Computed values

HISS run on HfZrZn4 [Immm], (100) surface, 8.5 Å film finished: E_vac − EF = 4.62 eV